ωB97X-D3(BJ) predicts that the gas-phase formation of Ta(NH2)3Cl2 and CH4 from Ta(CH3)(NH2)2Cl2 and NH3 by protonolysis has a reaction entropy ΔSr (298 K, 1 bar) of -25.7 J/(mol K) and a ZPE contribution to the enthalpy of reaction of 2.9 kJ/mol.
ωB97X-D3(BJ) gives the gas-phase protolysis NbH3Cp2 + HI → NbH3CpI + CpH a reaction entropy ΔSr (298 K, 1 bar) of 55.4 J/(mol K) and a ZPE contribution to the enthalpy of reaction of 5.8 kJ/mol.
ωB97X-D3(BJ) gives the vapor-phase ligand metathesis of TiH2Br2 with SiH4 giving TiH3Br and SiH3Br a reaction entropy ΔSr (298 K, 1 bar) of 10.7 J/(mol K) and a ZPE contribution to the enthalpy of reaction of -2.8 kJ/mol.
ωB97X-D3(BJ) gives the gas-phase abstraction Co(Me-amd)2 + OH → Co(CH3NC(CH2)NCH3)(Me-amd) + H2O (Me-amd: N,N'-dimethylacetamidinate) (remark: a ground state's spin is unsure) a reaction entropy ΔSr (298 K, 1 bar) of 8.6 J/(mol K) and a ZPE contribution to the enthalpy of reaction of -2.7 kJ/mol.
ωB97X-D3(BJ) predicts that the gas-phase ligand transfer Ti(CH3CH(CH3)O)4 + Al(CH3)3 -> Ti(CH3CH(CH3)O)3(CH3) + Al(CH3CH(CH3)O)(CH3)2 has a reaction entropy ΔSr (298 K, 1 bar) of 21.9 J/(mol K) and a ZPE contribution to the enthalpy of reaction of 1.2 kJ/mol.
ωB97X-D3(BJ) predicts that the vapor-phase exchange reaction of Nb(CH3)3Cl2 with SiH3N(CH3)2 yielding Nb(N(CH3)2)(CH3)3Cl and SiH3Cl has a reaction entropy ΔSr (298 K, 1 bar) of -13.5 J/(mol K) and a ZPE contribution to the enthalpy of reaction of 0.6 kJ/mol.
ωB97X-D3(BJ) predicts that the gas-phase addition RuOF4 + HBr → Ru(OH)BrF4 (remark: spin-contaminated) has a reaction entropy ΔSr (298 K, 1 bar) of -115.3 J/(mol K) and a ZPE contribution to the enthalpy of reaction of 12.1 kJ/mol.
ωB97X-D3(BJ) predicts that the gas-phase oxidative addition RhCp + H2S → RhHCp(SH) has a reaction entropy ΔSr (298 K, 1 bar) of -155.3 J/(mol K) and a ZPE contribution to the enthalpy of reaction of 11.0 kJ/mol.